Calculations on In-site As (AsIn) in indium gallium zinc oxide in R3m, rhombohedral (ordered approximant, net defect charge +2 e, 1×10²⁶ defects/m³, e-ph scattering omitted) with HSE06 (partly with r²SCAN force constants) + T-matrix and Boltzmann transport (remark: the same calculation in r2SCAN missed its lab check on dopants that give free carriers; the real, disordered material conducts heat much less well) yield a mean phonon-defect scattering rate from the mass change alone (3 THz) of 10 ns⁻¹.